Computed values

DFT-PBEsol gives a (001)-oriented surface of tetragonal NiPt [I41/amd] (5.7 Å film) (remark: doubtful) a MCA energy (positive for easy-axis anisotropy) of -1.629 meV atom⁻¹ and an E_MCA/A of the film (> 0 for easy axis) of -11.52 mJ/m².
DFT-PBEsol predicts that the (0001) surface of Co [P6/mmm] (11.2 Å film) (remark: doubtful) has a MCA energy (positive for easy-axis anisotropy) of -0.104 meV atom⁻¹ and an E_MCA/A of the film (> 0 for easy axis) of -1.768 mJ/m².